Simulation summary

formula & space group & system & theory & remark & result \\
\hline
zincblende AlP & - & substitutional H on the P site, q = 0, H displaced into an interstitial–vacancy-like geometry, n_def = 1 × 10²⁰ cm⁻³ & r2SCAN + T-matrix and Boltzmann transport & this method missed its lab check & suppression of the phonon thermal conductivity at 300 K 64 %; defect-induced thermal resistivity at 300 K 17 m K/kW \\
AlN & - & substitutional Ta on the Al site, charge state 0, 2 unpaired spins, defect concentration 1e20 cm⁻³, isotropic average & r2SCAN + T-matrix and Boltzmann transport & this method missed its lab check; leaves out scattering by the defect's spin or reorientation & suppression of the phonon thermal conductivity at 300 K 70 %; defect-induced thermal resistivity at 300 K 6.7 m K/kW \\
3C-SiC & - & substitutional Ir on the Si site, charge state +1, free-carrier scattering neglected, defect concentration 1 × 10²⁰ cm⁻³ & HSE06 (partly with r2SCAN force constants) + T-matrix and Boltzmann transport & the same calculation in r2SCAN missed its lab check on dopants that give free carriers; the defect's scattering is probably a little low; from a small supercell, whose images affect the defect strongly & suppression of the phonon thermal conductivity at 300 K 67 %; defect-induced thermal resistivity at 300 K 3.8 m K/kW \\
alpha-Ga2O3 & R-3c & substitutional F on the O site, +1 charge state, 1 × 10²⁰ defects per cm³, excluding scattering by free carriers, isotropic average & HSE06 (partly with r2SCAN force constants) + T-matrix and Boltzmann transport & the same calculation in r2SCAN missed its lab check on dopants that give free carriers; the defect's scattering is probably a little low & suppression of the phonon thermal conductivity at 300 K 3.0 %; defect-induced thermal resistivity at 300 K 2.1 m K/kW \\
baddeleyite-type HfO2 & - & O vacancy, three-coordinate oxygen site, charge state +2, defect density 1 × 10^20 cm^-3, without electron-phonon scattering, orientationally averaged & PBEsol (partly with r2SCAN force constants) + T-matrix and Boltzmann transport & the same calculation in r2SCAN missed its lab check on dopants that give free carriers; the defect's scattering is probably a little low; the host's anharmonic force constants fit less well than usual; a lower structure may have been missed; this charge state may not be the stable one & suppression of the phonon thermal conductivity at 300 K 18 %; defect-induced thermal resistivity at 300 K 16 m K/kW \\
rhombohedral ZnInGaO4 & R3m & substitutional S on the O site, ordered structure, O site coordinated by 1 Ga and 3 Zn, neutral charge state, defect concentration 1×10²⁰ cm⁻³, directionally averaged & r2SCAN + T-matrix and Boltzmann transport & this method missed its lab check; the real, disordered material conducts heat much less well; probably a little high, from the phonon mesh & suppression of the phonon thermal conductivity at 300 K 12 %; defect-induced thermal resistivity at 300 K 5.7 m K/kW \\
bixbyite In2O3 & Ia-3 & interstitial Li, charge state +1, free-carrier scattering neglected, defect concentration 1 × 10²⁰ cm⁻³ & r2SCAN + T-matrix and Boltzmann transport & this method missed its lab check on dopants that give free carriers; the defect's scattering is probably a little low & suppression of the phonon thermal conductivity at 300 K 6.2 %; defect-induced thermal resistivity at 300 K 4.9 m K/kW \\
zincblende GeSi & - & substitutional Mn on the Ge site, ordered structure, neutral charge state, 3 unpaired electrons, defect concentration 1×10²⁰ cm⁻³ & r2SCAN + T-matrix and Boltzmann transport & this method missed its lab check; leaves out scattering by the defect's spin or reorientation; rough, as its electronic state depends on the k-points; the real, disordered material conducts heat much less well & suppression of the phonon thermal conductivity at 300 K 78 %; defect-induced thermal resistivity at 300 K 28 m K/kW \\
diamond (C) & - & substitutional O, neutral charge state, spin moment 2 μ_B, defect density 1×10²⁰ cm⁻³ & r2SCAN + T-matrix and Boltzmann transport & this method missed its lab check; leaves out scattering by the defect's spin or reorientation & suppression of the phonon thermal conductivity at 300 K 66 %; defect-induced thermal resistivity at 300 K 0.84 m K/kW \\
AlAs & - & interstitial Si, charge state +2, free-carrier scattering neglected, defect concentration 1 × 10²⁰ cm⁻³ & PBEsol (partly with r2SCAN force constants) + T-matrix and Boltzmann transport & the same calculation in r2SCAN missed its lab check on dopants that give free carriers; the defect's scattering is probably a little low & suppression of the phonon thermal conductivity at 300 K 61 %; defect-induced thermal resistivity at 300 K 22 m K/kW \\
zincblende BP & - & P vacancy, charge state +1, free-carrier scattering neglected, defect concentration 1 × 10²⁰ cm⁻³ & r2SCAN + T-matrix and Boltzmann transport & this method missed its lab check on dopants that give free carriers; a lower structure may have been missed; this charge state may not be the stable one & suppression of the phonon thermal conductivity at 300 K 69 %; defect-induced thermal resistivity at 300 K 4.7 m K/kW \\
zincblende BAs & - & substitutional F on the As site, charge state 0, optimized geometry with off-center F, 1E20 defects/cc & r2SCAN + T-matrix and Boltzmann transport & this method missed its lab check & suppression of the phonon thermal conductivity at 300 K 93 %; defect-induced thermal resistivity at 300 K 9.5 m K/kW \\
beta-Si3N4 & P6_3/m & substitutional Zr on the Si site, defect charge q = 0, n_def = 1 × 10^20 cm^-3, orientation-averaged & r2SCAN + T-matrix and Boltzmann transport & this method missed its lab check; may not be converged in the phonon mesh; this method makes the pure crystal's conductivity far too high; a defect's relative effect may be much too large & suppression of the phonon thermal conductivity at 300 K 67 % \\
alpha-Al2O3 & - & substitutional Mo on the Al site, +3 charge state, 1 × 10²⁰ defects per cm³, excluding scattering by free carriers, isotropic average & HSE06 (partly with r2SCAN force constants) + T-matrix and Boltzmann transport & the same calculation in r2SCAN missed its lab check on dopants that give free carriers; the defect's scattering is probably a little low; may not be converged in the phonon mesh & suppression of the phonon thermal conductivity at 300 K 33 %; defect-induced thermal resistivity at 300 K 13 m K/kW \\
rutile SnO2 & P42/mnm & Nb on Sn's site, charge +1, no free-carrier scattering, 1e20 defects/cm³, averaged over directions & HSE06 (partly with r2SCAN force constants) + T-matrix and Boltzmann transport & the same calculation in r2SCAN missed its lab check on dopants that give free carriers; the defect's scattering is probably a little low; the change in the bonds probably reaches beyond the atoms calculated & suppression of the phonon thermal conductivity at 300 K 13 %; defect-induced thermal resistivity at 300 K 3.2 m K/kW \\
BN & F-43m & Fe on B's site, neutral, 5 unpaired electrons, 1e20 defects/cm³ & HSE06 (partly with r2SCAN force constants) + T-matrix and Boltzmann transport & the same calculation in r2SCAN missed its lab check; leaves out scattering by the defect's spin or reorientation & suppression of the phonon thermal conductivity at 300 K 59 %; defect-induced thermal resistivity at 300 K 1.6 m K/kW \\